Simulation summary

| Formula | Symmetry | Case | Theory | Remark | Dissociative adsorption barrier of gas-phase H2O with the functional used in this calculation [eV] |
|---|---|---|---|---|---|
| monoclinic NiZnNa2O4 | P2/c | (121) surface plane | the study of a molecule's splitting in DFT (r²SCAN, on a path from the gas that only a learned potential relaxed) | on (121) | 0.00 |